Calculated properties

Formula	System	Method	Remark	Result
the reaction cyclo[C(CH(CH3)2)CH(O)CHC(CH3)CHCH]* → cyclo[C(CH(CH3)2)CH(O)CHC(CH2)CHCH]* + H* on Ru(0001)	-	harmonic transition-state theory on r2SCAN+rVV10//rev-vdW-DF2	the same calculation in rev-vdW-DF2 missed its lab check on barriers	base-10 logarithm of the forward reaction rate constant in s⁻¹ at 200 °C 12.0; base-10 logarithm of the forward reaction rate constant in s⁻¹ at 300 °C 12.2; base-10 logarithm of the forward reaction rate constant in s⁻¹ at 400 °C 12.4; log₁₀(k_−1/s⁻¹), reverse step, per site with θ = 1 for each reacting adsorbate, T = 300 °C 5.7
CH2CHCO(a) → CH2CCO(a) + H(a) on the Rh(111) facet	-	harmonic transition-state theory on RPBE//rev-vdW-DF2	-	base-10 logarithm of the forward reaction rate constant in s⁻¹ at 200 °C 7.5; base-10 logarithm of the forward reaction rate constant in s⁻¹ at 300 °C 8.7; base-10 logarithm of the forward reaction rate constant in s⁻¹ at 400 °C 9.5; log₁₀(k_−1/s⁻¹), reverse step, per site with θ = 1 for each reacting adsorbate, T = 300 °C 7.4
the reaction CH2CHC(O)CCHC* + O* → CHCHC(O)CCHC* + OH* on Mo(110)	-	harmonic transition-state theory on rev-vdW-DF2	this method missed its lab check on barriers	log10(kf/s⁻¹) at 200 °C, per site at unit coverages -0.3; log10(kf/s⁻¹) at 300 °C, per site at unit coverages 2.1; log10(kf/s⁻¹) at 400 °C, per site at unit coverages 3.8; log₁₀(k_−1/s⁻¹), reverse step, per site with θ = 1 for each reacting adsorbate, T = 300 °C 6.9
the reaction HCOO* → CO2* + H* on Ni(111)	-	harmonic transition-state theory on optB88-vdW//rev-vdW-DF2	the same calculation in rev-vdW-DF2 missed its lab check on barriers	base-10 logarithm of the forward reaction rate constant in s⁻¹ at 200 °C 2.9; base-10 logarithm of the forward reaction rate constant in s⁻¹ at 300 °C 4.7; base-10 logarithm of the forward reaction rate constant in s⁻¹ at 400 °C 6.0; log₁₀(k_−1/s⁻¹), reverse step, per site with θ = 1 for each reacting adsorbate, T = 300 °C 3.4
reaction Ir(MeCp)(chd)* → Ir(cyclo[CH2CHCHCHCHCH])(MeCp)* + H* on Ir(111) precovered with 1.2 (MeCp) per nm²	1.61 nm² cell, chd: 1,3-cyclohexadiene	harmonic transition-state theory on r2SCAN+rVV10//rev-vdW-DF2	the same calculation in rev-vdW-DF2 missed its lab check on clean surfaces' barriers; may be too fast, as any rise to the separated fragments isn't counted	base-10 logarithm of the forward reaction rate constant in s⁻¹ at 200 °C 9.2; base-10 logarithm of the forward reaction rate constant in s⁻¹ at 300 °C 9.7; base-10 logarithm of the forward reaction rate constant in s⁻¹ at 400 °C 10.1
Ti(HF)(NH)F2(ads) → Ti(NH)F2(ads) + HF(ads) on mixed-terminated (N/Ti) TiN(100)	-	harmonic transition-state theory on optB88-vdW//rev-vdW-DF2	the same calculation in rev-vdW-DF2 missed its lab check on barriers; freeing the products takes more than this barrier; no saddle, as the path falls straight to the products; a reactant or product has no intact minimum	base-10 logarithm of the forward reaction rate constant in s⁻¹ at 200 °C 11.6; base-10 logarithm of the forward reaction rate constant in s⁻¹ at 300 °C 11.9; base-10 logarithm of the forward reaction rate constant in s⁻¹ at 400 °C 12.1
opening of the adsorbed cyclo[CCCHCHCH] ring into CHCHCHCC* on Si-terminated CoSi2(111)	-	harmonic transition-state theory on optB88-vdW//rev-vdW-DF2	the same calculation in rev-vdW-DF2 missed its lab check on barriers	base-10 logarithm of the forward reaction rate constant in s⁻¹ at 200 °C -2.2; base-10 logarithm of the forward reaction rate constant in s⁻¹ at 300 °C 0.5; base-10 logarithm of the forward reaction rate constant in s⁻¹ at 400 °C 2.4; lg(k_rev/s⁻¹) at 300 °C 5.6